Compound & Symmetry & System & Theory & Remark & Theoretical bandgap energy [eV] & observed \\
\hline
Ta$_3$CN$_2$ & No. 38 & +2.25% [010] uniaxial strain & DFT (PBE) & - & 0.00 & - \\
MoWN$_2$ & No. 25 & -3% biaxial strain in (100), no Poisson relaxation & optB86b-vdW & - & 0.00 & - \\
SiGe & No. 187 & - & HSE06@PBE & - & 1.02 & Si0.5Ge0.5 (alloy, amorphous): optical gap 1.43 eV (film, hydrogenated a-Si,Ge:H, about 50 at.% Ge, magnetron sputtered, Tauc plot) \\
CoZrSi$_4$ & No. 38 & lattice fixed to that of ZrPtSi$_4$ & DFT (PBE) & - & 0.00 & - \\
rhombohedral potassium niobium oxide & No. 160 & - & DFT (PBEsol) & - & 2.42 & - \\
Zn$_3$SeTe$_2$ & No. 156 & - & GW (G₀W₀@PBE) & - & 1.05 & - \\
boron antimonide (BSb) & - & sheet, biaxial strain ε$_∥$ = +1.2% & hybrid DFT (HSE06) & - & 0.60 & - \\
HfCdSb$_2$ & No. 156 & - & HSEsol & doubtful: the step to a band edge, which was taken from another method's bands, may not hold here & 0.37 & - \\
SnSiC$_2$ & No. 156 & - & GW (G₀W₀@PBE) & - & 1.63 & - \\
PbK$_2$GeO$_4$ & No. 5 & - & DFT (LDA) & - & 2.76 & - \\
Ni$_2$AsSb & No. 187 & at p = 2 GPa & r²SCAN+SOC & - & 0.00 & - \\
HgCdS$_2$ & No. 115 & - & DFT (r2SCAN) & - & 0.61 & - \\
VTiTa$_2$C$_4$ & No. 10 & +3% biaxial strain in (001), no Poisson relaxation & DFT (PBEsol) & - & 0.00 & - \\
Au7Ag & Pmmm & -0.75% uniaxial strain along [001] & DFT (PBEsol) & - & 0.00 & - \\
PTaO$_4$ & No. 65 & +3% [010] uniaxial strain & DFT (PBEsol) & - & 0.00 & - \\
Sn$_2$Ge$_2$SSe$_3$ & No. 6 & applied [001]–[100] shear of +1.5% & B3LYP & - & 1.78 & - \\